First-principles data

When orthorhombic ordered Rb0.75Li0.25Si (Pnma, orthorhombic) is calculated with r²SCAN, the nearest neighbours (Si–Si) is 2.36 Å, the nearest neighbours (Li–Si) is 2.59 Å and the nearest neighbours (Rb–Si) is 3.53 Å.
When TiRu6Al5 (Cmmm) is calculated with r²SCAN, the nearest neighbours (Ru–Al) is 2.57 Å and the nearest neighbours (Ti–Ru) is 2.61 Å.